We ran HSE on CaS2 (Pna21) (remark: doubtful) and found that its directional harmonic mean hole mass ⟨1/m_h*⟩⁻¹ is 0.733 m_0.
When Mo6Ti3Hf5 (Pm) is calculated with PET-OMat-S (machine-learned potential), the formation energy is 0.0 eV atom⁻¹.
We ran r²SCAN on Pb2In4AgLiSr2 (Amm2) (remark: doubtful: the result may have an error that comes from the set-up or the analysis) and found that its first-shell ⟨d⟩ at the Pb site is 2.974 Å.
We ran r²SCAN on Hg5Se4Te (R3m) ((0001) biaxial strain, ε_∥ = +3%, ε_⊥ = 0) and found that its ΔE vs. the undeformed cell is 17.21 meV/atom and its average in-plane stress (tensile positive) is 2.814 GPa.
We ran HSE on wurtz-kesterite ZnAg2SiS4 (under uniaxial strain of +3% in the [010] direction) and found that its calculated E_g (direct) is 3.045 eV, its directional harmonic mean hole mass ⟨1/m_h*⟩⁻¹ is 0.876 m_0, its ΔE vs. the undeformed cell is 3.651 meV/atom and its uniaxial stress σ (positive in tension) is 1.810 GPa. In experiments on unstrained ZnAg2SiS4 (Pc), the optical gap is 3.28 eV.
When Au6CuPd (I4/mmm) is calculated with r²SCAN, the calculated band gap E_g is 0.0 eV.
When Ba2AgLiTe2F2 (P-4m2) is calculated with GGA-PBEsol, the elastic stiffness c13 is 35.33 GPa, the elastic stiffness c33 is 49.02 GPa, the elastic stiffness c44 is 29.27 GPa, the isotropic Poisson ratio (VRH) is 0.284, the longitudinal wave velocity of the polycrystalline aggregate is 3.544 km s⁻¹ and the aggregate shear-wave velocity V_S is 1.948 km s⁻¹.
We ran SCAN0 on C2H8ClN5O (P-1) (under uniaxial strain of -1.5% in the [001] direction) and found that its calculated band gap E_g is 6.7 eV.